DFT results

- M-type LuTaO4 (C2/c): DFT-PBEsol modulus of rigidity (Hill average) 79.13 GPa, Young's modulus (Voigt–Reuss–Hill average) 205.9 GPa, Poisson's ratio (Voigt–Reuss–Hill average) 0.301, aggregate compressional wave velocity V_P 5.306 km/s, shear sound speed (polycrystalline) 2.829 km/s
- CuNiSb (F-43m): MACE-MPA-0 (machine-learned potential) modulus of rigidity (Hill average) 27.78 GPa, Young's modulus (Voigt–Reuss–Hill average) 75.88 GPa, C11 123.8 GPa, C12 79.19 GPa, C44 32.20 GPa, Poisson's ratio (Voigt–Reuss–Hill average) 0.365
- ScTi2Nb3Mo3Ga3 (Cmm2): PET-OMAD-S (machine-learned potential) modulus of rigidity (Hill average) 63.19 GPa, Young's modulus (Voigt–Reuss–Hill average) 165.9 GPa, maximum zone-centre vibrational frequency of the computational cell 286.0 cm^-1, formation energy referenced to the P4mm phases of TiNbMoGa and ScNbMoGa 7.720 meV per atom, Poisson's ratio (Voigt–Reuss–Hill average) 0.313, aggregate compressional wave velocity V_P 5.439 km/s
- Nb2TaMo2 (I4/mmm): PET-OMat-S (machine-learned potential) modulus of rigidity (Hill average) 49.37 GPa, Young's modulus (Voigt–Reuss–Hill average) 137.1 GPa, C11 310.2 GPa, C12 156.8 GPa, C13 154.6 GPa, C33 288.6 GPa